Simulation summary

r²SCAN gives GaScN$_2$ [P$\bar{3}$m1] (with the lattice vectors of ScAlN$_2$) a calculated electronic band gap of 0.83 eV. HSE predicts that Pb$_3$Sr$_2$BaSeS$_5$ [Cm] has a calculated electronic band gap of 2.40 eV. SOGGA11 predicts that W$_2$NbHfC$_4$ [Pmm2] has a calculated electronic band gap of 0.00 eV. r²SCAN+D3(BJ) gives IrNaAg$_2$H$_6$ [Fm$\bar{3}$m] a calculated electronic band gap of 3.22 eV. DFT-LDA gives TiSnS2Se2 [P1] (remark: doubtful) a calculated electronic band gap of 0.00 eV. HSE gives W4Si7Ge [Imm2] a calculated electronic band gap of 0.00 eV. HSE gives Ge$_2$SnTeS$_3$ [Cm] (remark: doubtful) a calculated electronic band gap of 0.46 eV. HSE03 predicts that ScNb4Cu [P4/mmm] has a calculated electronic band gap of 0.00 eV. PBEsol+SOC predicts that GaLi$_4$Br$_5$ [I4/m] has a calculated electronic band gap of 2.54 eV. GGA-PBEsol gives Rh$_3$IrMn$_2$Ta$_2$ [Fmmm] a calculated electronic band gap of 0.00 eV. DFT-LDA predicts that SnPbMg$_2$Se$_4$ [Pmm2] has a calculated electronic band gap of 0.53 eV. DFT-LDA predicts that cubic BaFeO3 [Pm-3m] (+2.4% biaxial strain in the (111) plane, other dimensions held) has a calculated electronic band gap of 0.00 eV. r²SCAN+D3(BJ) predicts that In$_4$S$_4$TeSe [Imm2] (under +1.5% shear between [010] and [001]) has a calculated electronic band gap of 1.94 eV. When SnSe2 (P-3m1) is measured, the band gap is 1.02 eV. HSE gives tin diselenide [I$\bar{4}$2d] a calculated electronic band gap of 2.32 eV. rSCAN gives Ag$_3$SeO$_4$F [P$\bar{4}$3m] a calculated electronic band gap of 0.56 eV. HSE predicts that SrMgS2 [P4/mmm] has a calculated electronic band gap of 2.57 eV. BEEF-vdW predicts that Al$_5$N$_2$As$_3$ [Imm2] has a calculated electronic band gap of 0.00 eV. HSE predicts that BaSrTiSe4 [P21/m] has a calculated electronic band gap of 2.64 eV. r²SCAN-L predicts that PdV$_2$ [P4/nmm] (at 6 gigapascals) has a calculated electronic band gap of 0.00 eV. HSE gives AlInSc$_2$N$_4$ [R$\bar{3}$m] (uniaxial [0001] strain of +2%, laterally clamped) a calculated electronic band gap of 2.59 eV. r²SCANh predicts that Zn$_2$Cd$_2$S$_3$Te [P3m1] has a calculated electronic band gap of 0.48 eV. SCAN predicts that Ag$_3$Cd$_2$Sr [P6/mmm] has a calculated electronic band gap of 0.00 eV. r²SCAN+D4 gives Al5PAs2Sb2 [Imm2] a calculated electronic band gap of 1.30 eV. WC predicts that AlInSe$_2$ [C2/c] has a calculated electronic band gap of 0.00 eV.